Simulation summary

Calculations on Cu3O4 (No. 128) with r²SCAN+U yield a largest atomic magnetic moment of 0.58 μ_B, a μ_0M_s of 0.00 T and a FM stabilisation energy against the most favourable competing order of -30 meV per magnetic atom. With r²SCAN+rVV10, we obtain for interstitial Cu in Li10PbHg5Sn4Te20 (I222) (remark: with one Li atom pushed out of its site, may include the filling of a band) an E_bind (single Cu interstitial) of -0.39 eV. Calculations on CaYGa2As3 (No. 156) with r²SCAN+rVV10 yield a volume of 23.4 Å³ per atom. With r²SCAN+rVV10, we obtain for LiSc2Zr3Ni4CuPb2Sn3 (No. 119) a net magnetic moment μ of 0.00 Bohr magnetons per atom. With DD-r²SCANH with spin-orbit coupling, we obtain for Tl2TeO3 (No. 50) an energy by which the lowest direct gap exceeds the band gap with the DD-r2SCANH functional of 0.00 eV. Calculations on Pt5Sb3 (No. 55) with r2SCAN yield a net magnetic moment μ of 0.00 Bohr magnetons per atom. Calculations on CuAlTeS (No. 24) with HSE06 yield a formation energy of -0.69 eV/atom. Calculations on KNb2AsS2 (P-6m2) with r²SCAN+rVV10 yield a modulus of rigidity (G) of 52 GPa and a tensile modulus of 133 GPa.